Task: estimate the PET-OMat-S (machine-learned potential) result for WRhPt3Ni in Cmcm.
Answer: lowest optical-branch frequency at the BZ center (negative for an imaginary mode) 56.80 cm-1

Task: estimate the GGA-PBEsol result for MgTi4SnC2 in P-6m2.
Answer: electronic DOS in a window of about ±0.4 eV centered on the Fermi energy 0.595 states/eV per atom

Q: What does HSE12 give for the CsC2N5(001) surface in C2/c, #15 (thickness t = 15.0 Å)?
A: The ionization potential is 7.52 eV.

Q: What does GGA-PBEsol give for a neutral vacancy on the Cs sublattice in CsRhSe2 in P-3m1, #164 (36-atom host supercell) (remark: doubtful: the moment doesn't fit the electron count, so bands are partly filled on this k-mesh)?
A: The total spin moment m_s of the cell is 0.515 Bohr magnetons and the maximum local spin moment is 0.029 Bohr magnetons.

Q: What does MACE-MPA-0 (machine-learned potential) give for P substituting for N in Sc3AlN2 in P63/mmc (1 in 16)?
A: The substitutional energy is 2.69 eV.

Q: What does HSE12 give for FeBiO4 in Cmmm (remark: doubtful)?
A: The calculated band gap is 1.79 eV.

Task: estimate the HSE03 result for the PbCl2-type EuCl2(010) surface (thickness t = 8.8 Å).
Answer: calculated band gap 3.23 eV

Task: estimate the r2SCAN+rVV10 result for the CoCuAl(100) surface in P21/m, #11 (thickness t = 11.5 Å) (remark: doubtful: the cells may be in different spin or electronic states, so their differences needn't come from the stated change).
Answer: vacuum work function 4.42 eV

Task: estimate the GGA-PBEsol result for Hf2Pt12AlGa in I4/mmm, #139.
Answer: B_0 252 GPa

Task: estimate the LDA result for a sheet of BiSb3Te6 in Pm (1 layer).
Answer: cleaving energy 0.25 J/m²

Q: What does MACE-MPA-0 (machine-learned potential) give for HfTiSe4 in Imma, #74?
A: The ΔE_f is -1.20 eV atom⁻¹.

Task: estimate the optB88-vdW result for the Fe5CoPt4(110) surface in Pmmm, #47 (thickness t = 6.5 Å) (remark: doubtful: it includes the strain energy of another functional's geometry).
Answer: surface formation energy 2.17 J/m²